{"compound": "Ta12C7", "space_group": "P31m, No. 157", "method": "DFT (r2SCAN)", "formation enthalpy [eV/atom]": -0.63}